Calculated properties

According to SCAN, Sb on the Si site in HfGe2SiO8 [Pm] (1 of 4 replaced) (remark: doubtful: it includes the strain energy of another functional's geometry) has a substitution energy of 5.09 eV.

According to PBEsol, Re on the Sc site in wolframite-type ScTaO4 (1 of 4 replaced) has a calculated widest gap near the Fermi level of 2.112 eV and a calculated gap between filled and empty levels of 0.000 eV.

At the r2SCAN level, a (110)-oriented Zr5Ru4Cu surface [P4/mmm] (film thickness 6.8 Å) shows a work function of 4.20 eV.

At the rev-vdW-DF2 level, the (110) surface of Pb5S3Se2 [I4/mmm] (6.0 Å film) shows an ionization potential of 4.50 eV.

According to PET-OMat-S (machine-learned potential), CaRuB [P4/nmm] has a lowest optical phonon at the zone centre (negative if imaginary) of 100.6 cm⁻¹.

According to r2SCAN, Ba6Pd2Zn [P-31m] has a density of states within about 0.2 eV of the Fermi level of 0.558 states/eV per atom.

At the WC level, a (10-11)-oriented Y2Pd4Sn surface [R-3m] (film thickness 11.6 Å) shows a work function of 3.10 eV.

According to HSE12, a (100)-oriented Fe2Pd8Ag surface [C2/m] (film thickness 19.8 Å) (remark: doubtful: the result may have an error that comes from the set-up or the analysis) has a largest spin moment on one atom of 3.890 μB.

At the AM05 level, S on the Cl site (12-fold site) in Ba2SrCl6 [P-62m] (1 of 36 replaced) shows a net spin moment of the cell of 1 μB and a largest spin moment on one atom of 0.802 μB.

According to BLYP, MgTiCuIn [P4mm] has a calculated band gap of 0.00 eV.

According to PET-MAD-S 1.6 (machine-learned potential), a (10-10)-oriented ZrRh3Zn2 surface [P-3m1] (film thickness 3.8 Å) has a surface energy of 2.07 J/m².

At the r2SCAN+D3(BJ) level, Au substituting for Si in 2H-SiC [P63mc] (1 in 36) shows a largest spin moment on one atom of 0.429 μB.

At the MACE-MPA-0 (machine-learned potential) level, TiV2Nb2Cr2 [C2/m] shows a volume of 14.7 Å³ per atom.

According to OFR2, Ga on the Al site (site 3 of 4) in Ru4Cu3Al7 [P4/mmm] (dopant: Ga, 14.3%) has a density of states within about 0.4 eV of the Fermi level of 0.353 states/eV per atom.

At the r2SCAN+rVV10 level, a neutral Hf antisite on the Co site (9-fold site) in HfCoAl [P31m] (periodic cell with 27 atoms) shows a density of states within about 0.4 eV of the Fermi level of 0.607 states/eV per atom.

According to PBEsol, a (010)-oriented Ir2Al8Ge surface [C2/m] (film thickness 14.2 Å) has a density of states within about 0.2 eV of the Fermi level of 0.337 states/eV per atom.

At the vdW-DF2 level, the (110) surface of CoPdNi2 [P4/mmm] (7.3 Å film) shows a net magnetic moment of 0.85 μB per atom.

At the HSE06 level, Cs2Br2Cl3F [P3m1] shows a calculated band gap of 4.03 eV.

At the SOGGA level, a (010)-oriented PbTiO3 surface [C2/m] (film thickness 7.6 Å) shows an ionization potential of 5.04 eV. Experimentally, PbTiO3 (P4mm) has an ionisation energy of 6.9 eV (valence band maximum relative to vacuum).

According to LDA, Co on the Sn site in ζ′-Au5Sn (1 of 4 replaced) (remark: doubtful: it includes the strain energy of another functional's geometry) has a substitution energy of 1.77 eV.

At the LDA level, a (11-20)-oriented RbLiPdF6 surface [P312] (film thickness 10.5 Å) (remark: doubtful: it includes the strain energy of another functional's geometry) shows a surface energy of 0.98 J/m².

According to PBEsol, Ba4Rh2AuZn [P-6m2] has a density of states within about 0.2 eV of the Fermi level of 0.818 states/eV per atom.

At the LDA level, a (010)-oriented Na5InO4 surface [Pmmn] (film thickness 3.8 Å) shows an ionization potential of 3.79 eV.

According to PBEsol, LiS [Fmmm] has a hole mass (harmonic mean over directions) of 0.775 m_e.

At the PBEsol level, Sb on the Pb site (site 1 of 2) in MgPb4S5 [C2/m] (1 of 12 replaced) shows a substitution energy of 1.21 eV.

According to r2SCAN+rVV10, a neutral Se antisite on the vanadium site in MoVSe4 [Pmma] (periodic cell with 24 atoms) has a density of states within about 0.4 eV of the Fermi level of 0.393 states/eV per atom, a spin polarisation near the Fermi level of -5.58 % and a largest spin moment on one atom of 0.990 μB.

According to r2SCAN, neutral interstitial N in LaRh6Ge4 [P-6m2] (33-atom supercell, referenced to the pure elements) has a formation energy of 2.25 eV.

At the r2SCAN level, Hf on the Sc site in ScRhPt2 [P4/mmm] (1 of 8 replaced) (remark: doubtful) shows a substitution energy of -0.35 eV.

According to HSE06, the (010) surface of Cs2TlSb [Imm2] (9.4 Å film) has an ionization potential of 2.12 eV.

At the r2SCAN level, neutral interstitial C in Ta2NbWCo8 [P3m1] (periodic cell with 36 atoms) shows a largest shift of a host atom of 0.471 Å.

According to WC, the (100) surface of SrIn5 [Cmmm] (7.0 Å film) has a calculated band gap of 0.00 eV.

According to PBEsol, Pt2AuCu3Pd2 [Fmmm] has a volume of 13.9 Å³ per atom.